Simulation summary

crystal, space group, functional, energy of formation [eV per atom]
trigonal TePCl, P3m1, PBEsol+D3, -0.37